{"compound": "Cl8Hf3Zr", "space_group": "Cm, #8", "method": "LDA", "calculated band gap [eV]": 0.76}